Simulation summary

compound	system	method	remark	result
In-Ga-Zn oxide (amorphous, 2:1:2 metal atomic ratio)	Zn atom (bonded to 4 O; 3.46 Å from the defect) at interstitial H (charge -1; as H on metal; nearest metals In at 1.9 Å, In at 2.0 Å, Zn at 3.1 Å, Zn at 3.2 Å and In at 3.3 Å)	HSE06 on r²SCAN geometries	such values missed their lab check; a learned potential made the glass; the structure isn't a minimum in HSE06; usually not the lowest form at this charge	⁶⁷Zn NQCC (C_Q) -25.3 MHz
InGaZnO4 in a low-density amorphous state at 5.24 g/cm³	Zn atom (bonded to 5 O at 2.01 to 2.18 Å), pristine structure from quench run 6	r²SCAN with semicore states	such values missed their lab check; a learned potential made the glass	⁶⁷Zn NQCC (C_Q) 18.4 MHz
In-Ga-Zn oxide (amorphous, 1:1:2 metal atomic ratio)	Zn atom (bonded to 4 O; to 5 O without the defect; 1.60 Å from the defect) at an O vacancy (charge 0; the missing O was bonded to 1 Ga and 2 Zn; nearest metals Ga at 1.5 Å, Zn at 1.6 Å, Zn at 1.7 Å, Zn at 3.2 Å and Ga at 3.3 Å)	r2SCAN	such values missed their lab check; a learned potential made the glass	⁶⁷Zn NQCC (C_Q) 21.1 MHz; asymmetry ηQ of the quadrupole coupling tensor 0.65
amorphous gallium-zinc oxide (1:5 Ga:Zn)	Zn atom (bonded to 3 O; 3.43 Å from the defect) at interstitial H (charge -1; as H on metal; nearest metals Zn at 1.7 Å, Zn at 1.8 Å, Zn at 2.6 Å, Zn at 3.3 Å and Zn at 3.3 Å)	r2SCAN	such values missed their lab check; a learned potential made the glass; usually not the lowest form at this charge	⁶⁷Zn NQCC (C_Q) 58.9 MHz; asymmetry ηQ of the quadrupole coupling tensor 0.31
In-Ga-Zn oxide (amorphous, 5:1:6 metal atomic ratio)	Zn atom (bonded to 4 O; 3.42 Å from the defect) at an O vacancy holding one H (charge +1; as H on metal; the missing O was bonded to 2 In and 2 Zn; nearest metals Zn at 2.2 Å, In at 2.2 Å, Zn at 2.6 Å, Zn at 2.6 Å and In at 2.7 Å)	r2SCAN	such values missed their lab check; a learned potential made the glass	⁶⁷Zn NQCC (C_Q) -12.8 MHz; asymmetry ηQ of the quadrupole coupling tensor 0.71
In-Ga-Zn oxide (amorphous, 3:1:1 metal atomic ratio)	Zn atom (bonded to 4 O at 1.88 to 2.07 Å), pristine structure from quench run 2	r2SCAN	such values missed their lab check; a learned potential made the glass	⁶⁷Zn NQCC (C_Q) 22.8 MHz; asymmetry ηQ of the quadrupole coupling tensor 0.88
amorphous In-Ga-Zn oxide (In:Ga:Zn = 3:1:2)	Zn atom (bonded to 4 O; to 5 O without the defect; 2.20 Å from the defect) at an O vacancy (charge +2; the missing O was bonded to 1 In and 3 Zn; nearest metals Zn at 2.2 Å, In at 2.3 Å, Zn at 2.5 Å, Zn at 2.5 Å and Zn at 3.4 Å)	r2SCAN	such values missed their lab check; a learned potential made the glass	⁶⁷Zn NQCC (C_Q) 25.3 MHz; asymmetry ηQ of the quadrupole coupling tensor 0.56
amorphous In-Zn oxide (In:Zn = 1:1)	Zn atom (bonded to 4 O and 1 H; to 4 O without the defect; 1.86 Å from the defect) at an O vacancy holding two H (charge +2; as one H on metal and a hydroxyl; the missing O was bonded to 2 In and 1 Zn; nearest metals Zn at 1.9 Å, In at 2.0 Å, In at 2.3 Å, In at 3.2 Å and In at 3.4 Å)	HSE06 on r²SCAN geometries	such values missed their lab check; a learned potential made the glass	⁶⁷Zn NQCC (C_Q) 24.7 MHz
In-Ga-Zn oxide (amorphous, 1:1:4 metal atomic ratio)	Zn atom (bonded to 4 O at 1.86 to 2.11 Å), pristine structure from quench run 4	r2SCAN	such values missed their lab check; a learned potential made the glass	⁶⁷Zn NQCC (C_Q) -23.7 MHz; asymmetry ηQ of the quadrupole coupling tensor 0.79
In-Ga-Zn oxide (amorphous, 5:1:3 metal atomic ratio)	Zn atom (neighbours O at 1.92, 1.99, 2.07 and 2.21 Å; H at 1.68 Å; nearest metal Zn at 2.77 Å; 1.68 Å from the defect) at interstitial H (charge -1; as H on metal; nearest metals Zn at 1.7 Å, In at 1.7 Å, Zn at 2.5 Å, In at 3.1 Å and In at 3.3 Å)	HSE06 on r²SCAN geometries	such values missed their lab check; a learned potential made the glass; usually not the lowest form at this charge	⁶⁷Zn NQCC (C_Q) 25.3 MHz; asymmetry ηQ of the quadrupole coupling tensor 0.51
In-Ga-Zn oxide (amorphous, 1:3:2 metal atomic ratio)	Zn atom (bonded to 4 O; 2.68 Å from the defect) at interstitial H (charge +1; as a hydroxyl; nearest metals Ga at 2.5 Å, In at 2.6 Å, Zn at 2.7 Å, Ga at 2.9 Å and Ga at 3.3 Å)	r2SCAN	such values missed their lab check; a learned potential made the glass; the sign means little, as η is near 1	⁶⁷Zn NQCC (C_Q) 24.9 MHz; asymmetry ηQ of the quadrupole coupling tensor 0.96
amorphous In-Zn oxide (In:Zn = 1:5)	Zn atom (bonded to 4 O; 3.52 Å from the defect) at an O vacancy holding one H (charge +1; as H on metal; the missing O was bonded to 4 Zn; nearest metals Zn at 1.8 Å, Zn at 1.8 Å, Zn at 2.4 Å, Zn at 2.9 Å and Zn at 3.1 Å)	HSE06 on r²SCAN geometries	such values missed their lab check; a learned potential made the glass	⁶⁷Zn NQCC (C_Q) -14.6 MHz
amorphous In-Zn oxide (In:Zn = 1:3)	Zn atom (bonded to 5 O at 1.95 to 2.45 Å), defect-free, quenched sample 2	LAK on r²SCAN geometries	such values missed their lab check; a learned potential made the glass	⁶⁷Zn NQCC (C_Q) -22.3 MHz
In-Ga-Zn oxide (amorphous, 1:3:6 metal atomic ratio)	Zn atom (bonded to 4 O; 3.45 Å from the defect) at interstitial H (charge -1; as H on metal; nearest metals Ga at 1.6 Å, Zn at 2.0 Å, Zn at 2.1 Å, Zn at 3.2 Å and Zn at 3.3 Å)	HSE06 on r²SCAN geometries	such values missed their lab check; a learned potential made the glass; usually not the lowest form at this charge	⁶⁷Zn NQCC (C_Q) -13.8 MHz
amorphous In-Ga-Zn oxide (In:Ga:Zn = 4:1:1)	Zn atom (bonded to 4 O at 1.89 to 2.06 Å), defect-free, quenched sample 1	LAK on r²SCAN geometries	such values missed their lab check; a learned potential made the glass; the sign means little, as η is near 1	⁶⁷Zn NQCC (C_Q) 20.7 MHz
In-Ga-Zn oxide (amorphous, 4:2:3 metal atomic ratio)	Zn atom (bonded to 3 O and 1 H; to 4 O without the defect; 1.71 Å from the defect) at an O vacancy holding one H (charge +1; as H on metal; the missing O was bonded to 1 In, 1 Ga and 2 Zn; nearest metals Zn at 1.9 Å, Zn at 2.0 Å, Ga at 2.9 Å, Ga at 3.0 Å and In at 3.7 Å)	HSE06 on r²SCAN geometries	such values missed their lab check; a learned potential made the glass; includes a lasting rearrangement of the glass	⁶⁷Zn NQCC (C_Q) 23.7 MHz
amorphous Ga-Zn oxide (Ga:Zn = 1:2)	Zn atom (bonded to 4 O; 3.37 Å from the defect) at interstitial H (charge -1; as H on metal; nearest metals Zn at 1.7 Å, Zn at 1.7 Å, Zn at 2.6 Å, Ga at 2.6 Å and Zn at 3.4 Å)	HSE06 on r²SCAN geometries	such values missed their lab check; a learned potential made the glass; usually not the lowest form at this charge	⁶⁷Zn NQCC (C_Q) 27.0 MHz
amorphous gallium-zinc oxide (1:1 Ga:Zn)	Zn atom (bonded to 5 O at 1.92 to 2.38 Å), pristine structure from quench run 2	r²SCAN with semicore states	such values missed their lab check; a learned potential made the glass	⁶⁷Zn NQCC (C_Q) -25.0 MHz
amorphous indium-zinc oxide (1:2 In:Zn)	Zn atom (bonded to 5 O; 3.81 Å from the defect) at an O vacancy (charge +2; the missing O was bonded to 3 In and 2 Zn; nearest metals Zn at 2.2 Å, In at 2.4 Å, In at 2.4 Å, Zn at 2.4 Å and In at 2.6 Å)	r2SCAN	such values missed their lab check; a learned potential made the glass; the sign means little, as η is near 1	⁶⁷Zn NQCC (C_Q) -30.0 MHz; asymmetry ηQ of the quadrupole coupling tensor 0.93
amorphous gallium-zinc oxide (2:1 Ga:Zn)	Zn atom (bonded to 4 O; 3.36 Å from the defect) at an O vacancy holding one H (charge +1; as H on metal; the missing O was bonded to 3 Ga; nearest metals Ga at 1.8 Å, Ga at 2.0 Å, Ga at 2.3 Å, Ga at 3.3 Å and Zn at 3.4 Å)	HSE06 on r²SCAN geometries	such values missed their lab check; a learned potential made the glass	⁶⁷Zn NQCC (C_Q) -14.6 MHz
In-Ga-Zn oxide (amorphous, 2:1:1 metal atomic ratio)	Zn atom (bonded to 4 O; 3.69 Å from the defect) at an O vacancy holding one H (charge +1; as H on metal; the missing O was bonded to 2 In and 1 Ga; nearest metals In at 2.1 Å, In at 2.1 Å, Ga at 2.8 Å, Zn at 3.7 Å and Ga at 3.9 Å)	LAK on r²SCAN geometries	such values missed their lab check; a learned potential made the glass; includes a lasting rearrangement of the glass	⁶⁷Zn NQCC (C_Q) 23.0 MHz
In-Ga-Zn oxide (amorphous, 2:2:1 metal atomic ratio)	Zn atom (bonded to 5 O at 2.02 to 2.47 Å), pristine structure from quench run 4	HSE06 on r²SCAN geometries	such values missed their lab check; a learned potential made the glass	⁶⁷Zn NQCC (C_Q) 5.8 MHz